Simulation summary

r2SCAN with half a core hole predicts that an O atom (neighbours Ga at 1.84 Å (which has 4 O), Ga at 1.89 Å (4 O), Ga at 1.95 Å (5 O); 2.71 Å from the defect) at an O vacancy (charge 0; the missing O was bonded to 3 Ga; nearest metals Ga at 1.5 Å, Ga at 1.8 Å, Ga at 2.4 Å, Ga at 2.9 Å and In at 3.6 Å) in amorphous InGaO_x (In/Ga = 1/5) (remark: such values missed their lab check; a learned potential made the glass) has an O K-edge absorption onset shift relative to the same atom without the defect of -0.02 eV and an O K-edge XANES centroid shift (same atom, with defect minus without) of -0.27 eV. LAK with a full core hole on r2SCAN geometries predicts that an O atom (neighbours Ga at 1.89 Å (which has 4 O), Ga at 1.91 Å (5 O), Ga at 2.05 Å (5 O); 2.55 Å from the defect) at an O vacancy (charge +2; the missing O was bonded to 3 Ga and 1 Zn; nearest metals Ga at 1.9 Å, Ga at 2.3 Å, Zn at 2.5 Å, Ga at 2.8 Å and Ga at 3.0 Å) in amorphous GaZnO_x (Ga/Zn = 5/1) (remark: such values missed their lab check; a learned potential made the glass; includes a lasting rearrangement of the glass) has an O K-edge absorption onset shift relative to the same atom without the defect of 0.09 eV and an O K-edge XANES centroid shift (same atom, with defect minus without) of -0.26 eV. LAK with a full core hole on r2SCAN geometries predicts that an O atom (neighbours Ga at 2.00 Å (which has 4 O), In at 2.15 Å (5 O), In at 2.24 Å (6 O), In at 2.39 Å (6 O); 2.19 Å from the defect) at an O vacancy (charge +2; the missing O was bonded to 1 In and 3 Ga; nearest metals Ga at 2.2 Å, Ga at 2.3 Å, Ga at 2.3 Å, In at 2.7 Å and Ga at 3.0 Å) in amorphous InGaO_x (In/Ga = 1/1) (remark: such values missed their lab check; a learned potential made the glass) has an O K-edge absorption onset shift relative to the same atom without the defect of 0.19 eV and an O K-edge XANES centroid shift (same atom, with defect minus without) of -0.02 eV. r2SCAN with half a core hole gives an O atom (neighbours Zn at 2.00 Å (which has 4 O), In at 2.09 Å (4 O), Zn at 2.11 Å (4 O), In at 2.30 Å (6 O); 2.69 Å from the defect) at an O vacancy (charge +2; the missing O was bonded to 2 In and 2 Zn; nearest metals Zn at 2.1 Å, In at 2.2 Å, In at 2.3 Å, Zn at 2.4 Å and Zn at 3.2 Å) in a-In–Ga–Zn–O with cation ratio In:Ga:Zn = 5:1:6 (remark: such values missed their lab check; a learned potential made the glass) an O K-edge absorption onset shift relative to the same atom without the defect of -0.30 eV and an O K-edge XANES centroid shift (same atom, with defect minus without) of 0.03 eV. r2SCAN with half a core hole predicts that an O atom (neighbours Ga at 1.82 Å (which has 4 O), Zn at 1.93 Å (4 O), Ga at 1.93 Å (4 O); 2.91 Å from the defect) at an O vacancy (charge 0; the missing O was bonded to 2 In and 1 Ga; nearest metals Ga at 1.5 Å, In at 1.7 Å, In at 2.2 Å, Ga at 3.3 Å and Ga at 3.5 Å) in a-In–Ga–Zn–O with cation ratio In:Ga:Zn = 1:1:2 (remark: such values missed their lab check; a learned potential made the glass) has an O K-edge absorption onset shift relative to the same atom without the defect of -0.62 eV and an O K-edge XANES centroid shift (same atom, with defect minus without) of 0.13 eV. r2SCAN with a full core hole predicts that an O atom (neighbours Zn at 1.91 Å (which has 2 O), Zn at 2.00 Å (4 O), Zn at 2.09 Å (4 O), In at 2.24 Å (6 O); 2.84 Å from the defect) at an O vacancy (charge 0; the missing O was bonded to 1 In and 3 Zn; nearest metals Zn at 1.3 Å, Zn at 1.5 Å, Zn at 2.1 Å, In at 2.6 Å and In at 3.4 Å) in amorphous In-Zn oxide (In:Zn = 1:5) (remark: such values missed their lab check; a learned potential made the glass; includes a lasting rearrangement of the glass) has an O K-edge absorption onset shift relative to the same atom without the defect of -0.10 eV and an O K-edge XANES centroid shift (same atom, with defect minus without) of -0.17 eV. LAK with a full core hole on r2SCAN geometries predicts that an O atom (of a hydroxyl; neighbours Ga at 1.95 Å (which has 5 O), Ga at 1.99 Å (5 O); H at 0.974 Å; 0.97 Å from the defect) at interstitial H (charge +1; as a hydroxyl; nearest metals Ga at 2.5 Å, Ga at 2.5 Å, Ga at 3.3 Å, Zn at 3.4 Å and Ga at 3.5 Å) in a-In–Ga–Zn–O with cation ratio In:Ga:Zn = 1:3:2 (remark: such values missed their lab check; a learned potential made the glass) has an O K-edge absorption onset shift relative to the same atom without the defect of 2.03 eV and an O K-edge XANES centroid shift (same atom, with defect minus without) of 0.38 eV. r2SCAN with half a core hole gives an O atom (neighbours Zn at 1.96 Å (which has 4 O), In at 2.12 Å (6 O), In at 2.22 Å (6 O), In at 2.32 Å (5 O); 2.15 Å from the defect) at an O vacancy (charge 0; the missing O was bonded to 3 In and 1 Zn; nearest metals In at 1.8 Å, Zn at 2.1 Å, In at 2.3 Å, In at 2.3 Å and Ga at 3.3 Å) in a-In–Ga–Zn–O with cation ratio In:Ga:Zn = 2:1:1 (remark: such values missed their lab check; a learned potential made the glass) an O K-edge absorption onset shift relative to the same atom without the defect of -0.49 eV and an O K-edge XANES centroid shift (same atom, with defect minus without) of -0.08 eV. LAK with a full core hole on r2SCAN geometries gives an O atom (neighbours Ga at 1.77 Å (which has 3 O), Zn at 1.98 Å (4 O), In at 2.10 Å (5 O); 3.03 Å from the defect) at an O vacancy (charge 0; the missing O was bonded to 1 In and 2 Ga; nearest metals Ga at 1.6 Å, In at 1.9 Å, Ga at 2.4 Å, Zn at 2.8 Å and In at 3.6 Å) in amorphous In-Ga-Zn oxide (In:Ga:Zn = 1:2:1) (remark: such values missed their lab check; a learned potential made the glass) an O K-edge absorption onset shift relative to the same atom without the defect of -0.01 eV and an O K-edge XANES centroid shift (same atom, with defect minus without) of 0.09 eV. LAK with a full core hole on r2SCAN geometries predicts that an O atom (neighbours Ga at 1.93 Å (which has 4 O), Zn at 1.94 Å (4 O), Ga at 2.00 Å (3 O), Zn at 2.07 Å (4 O); 1.7 Å from the defect) at an O vacancy (charge 0; the missing O was bonded to 2 Ga and 1 Zn; nearest metals Ga at 1.4 Å, Zn at 1.8 Å, Ga at 2.0 Å, Zn at 3.1 Å and Zn at 3.2 Å) in amorphous GaZnO_x (Ga/Zn = 1/1) (remark: such values missed their lab check; a learned potential made the glass) has an O K-edge absorption onset shift relative to the same atom without the defect of 0.17 eV and an O K-edge XANES centroid shift (same atom, with defect minus without) of 0.45 eV. r2SCAN with a full core hole predicts that an O atom (neighbours Ga at 1.81 Å (which has 4 O), Zn at 1.90 Å (4 O), Zn at 2.00 Å (3 O); 3.02 Å from the defect) at an O vacancy (charge 0; the missing O was bonded to 2 In, 1 Ga and 1 Zn; nearest metals Zn at 1.4 Å, In at 1.8 Å, In at 2.3 Å, Ga at 2.7 Å and Ga at 3.8 Å) in a-In–Ga–Zn–O with cation ratio In:Ga:Zn = 2:3:1 (remark: such values missed their lab check; a learned potential made the glass) has an O K-edge absorption onset shift relative to the same atom without the defect of -0.48 eV and an O K-edge XANES centroid shift (same atom, with defect minus without) of 0.05 eV. r2SCAN with half a core hole predicts that an O atom (neighbours Zn at 1.93 Å (which has 4 O), Zn at 1.95 Å (4 O), Zn at 2.17 Å (4 O), In at 2.20 Å (5 O); 2.61 Å from the defect) at an O vacancy (charge +2; the missing O was bonded to 1 In and 3 Zn; nearest metals In at 1.9 Å, Zn at 2.2 Å, Zn at 2.6 Å, Zn at 3.0 Å and Zn at 3.3 Å) in amorphous InZnO_x (In/Zn = 1/1) (remark: such values missed their lab check; a learned potential made the glass; includes a lasting rearrangement of the glass) has an O K-edge absorption onset shift relative to the same atom without the defect of 0.55 eV and an O K-edge XANES centroid shift (same atom, with defect minus without) of 0.16 eV. LAK with a full core hole on r2SCAN geometries gives an O atom (of a hydroxyl; neighbours Ga at 1.88 Å (which has 5 O), Zn at 1.90 Å (4 O); H at 0.989 Å; 0.99 Å from the defect) at interstitial H (charge +1; as a hydroxyl; nearest metals Ga at 2.4 Å, Zn at 2.5 Å, Zn at 2.6 Å, Ga at 2.7 Å and Ga at 3.0 Å) in amorphous GaZnO_x (Ga/Zn = 2/1) (remark: such values missed their lab check; a learned potential made the glass; includes a lasting rearrangement of the glass) an O K-edge absorption onset shift relative to the same atom without the defect of 1.46 eV and an O K-edge XANES centroid shift (same atom, with defect minus without) of 1.18 eV. r2SCAN with half a core hole gives an O atom (neighbours Ga at 2.11 Å (which has 5 O), In at 2.16 Å (5 O), In at 2.18 Å (5 O), In at 2.20 Å (6 O); 3.09 Å from the defect) at an O vacancy (charge +2; the missing O was bonded to 1 Ga and 2 Zn; nearest metals Zn at 2.1 Å, Ga at 2.1 Å, Zn at 2.9 Å, In at 2.9 Å and Ga at 3.1 Å) in a-InGaZnO₄ model prepared by cooling at 3 K/ps (remark: such values missed their lab check; a learned potential made the glass; includes a lasting rearrangement of the glass) an O K-edge absorption onset shift relative to the same atom without the defect of -0.70 eV and an O K-edge XANES centroid shift (same atom, with defect minus without) of -0.04 eV. r2SCAN with a full core hole gives an O atom (neighbours Ga at 1.95 Å (which has 4 O), Ga at 1.95 Å (4 O), Ga at 1.97 Å (3 O), Zn at 2.20 Å (4 O); 2.59 Å from the defect) at an O vacancy (charge 0; the missing O was bonded to 2 Ga and 2 Zn; nearest metals Ga at 1.6 Å, Ga at 1.7 Å, Zn at 2.6 Å, Zn at 2.8 Å and Zn at 3.3 Å) in amorphous Ga-Zn oxide (Ga:Zn = 1:2) (remark: such values missed their lab check; a learned potential made the glass; includes a lasting rearrangement of the glass) an O K-edge absorption onset shift relative to the same atom without the defect of 0.14 eV and an O K-edge XANES centroid shift (same atom, with defect minus without) of -0.34 eV. r2SCAN with half a core hole predicts that an O atom (neighbours Ga at 1.85 Å (which has 5 O), Ga at 1.89 Å (4 O), Ga at 1.90 Å (5 O); 2.39 Å from the defect) at an O vacancy (charge +2; the missing O was bonded to 4 Ga; nearest metals Ga at 2.0 Å, Ga at 2.1 Å, Ga at 2.5 Å, Ga at 2.7 Å and Ga at 3.1 Å) in a-Ga₂O₃ (remark: such values missed their lab check; a learned potential made the glass) has an O K-edge absorption onset shift relative to the same atom without the defect of 0.46 eV and an O K-edge XANES centroid shift (same atom, with defect minus without) of 0.27 eV.